First-principles data

Q: What does MACE-MPA-0 (machine-learned potential) give for Ga5P2As3 [Imm2] (remark: without LO-TO splitting)?
A: The maximum zone-center phonon frequency (no LO-TO splitting) is 353 cm-1.

Task: estimate the DFT (PBEsol) result for trigonal ordered CdSe0.5Te0.5 [No. 156].
Answer: a-axis length 4.449 Å, unit-cell parameter c 7.277 Å, volumetric mass density 5.744 g cm⁻³, mean nearest-neighbour distance 2.683 Å and average distance d_avg from Se to the 4 nearest atoms 2.671 Å

Task: estimate the HSE06@PBE result for the alpha-lead difluoride(0 0 1) surface (3.8 Å film).
Answer: CBM depth below vacuum 1.89 eV

Task: estimate the r2SCAN meta-GGA result for the neutral point defect V_Sb in tetragonal ordered InAs0.5Sb0.5 [No. 115] (32-atom cell).
Answer: mean radial displacement of the defect's first coordination shell (positive outward) -0.474 Å and displacement d_max of the most displaced host atom 0.682 Å